Calculated properties

| Formula | Case | Functional | Remark | Transition-state energy (relative to the separated reactants) [eV] | Activation barrier (from the adsorbed state) [eV] | Shift of the transition-state energy by the inhibitor (inhibited less uninhibited surface, each at its best site) [eV] |
|---|---|---|---|---|---|---|
| methylated amorphous SiO2 (a model of SiOCH), with 2.8 Si-CH3 and 1.4 OH per nm² | reaction Ru(chd)(CO)3 → Ru(chd)(CO)2* + CO (Ru(chd)(CO)3 = tricarbonyl(1,3-cyclohexadiene)ruthenium) at a full inhibitor layer of (dimethylamino)trimethylsilane (bound by SiMe3(NMe2) + H* → SiC3H9* + C2H7N; 0.7 per nm²), 1.45 nm² cell | optB88-vdW//r2SCAN+rVV10 | not checked against measurements; one patch of a glass that a learned potential made; the slab may have a lower form | 0.81 | 1.64 | 0.14 |
| bare (0001) face of ruthenium | reaction Hf(NMe2)4 → C8H23HfN4* + H* (by C-H scission; Hf(NMe2)4 = tetrakis(dimethylamido)hafnium) at a full inhibitor layer of acetic acid (bound by AcOH → C2H3O2* + ½ H2; 7.6 per nm²), less one molecule per cell,, A = 1.57 nm² per cell | optB88-vdW//r2SCAN+rVV10 | not checked against measurements; an unconfirmed saddle | 0.33 | 1.12 | 3.05 |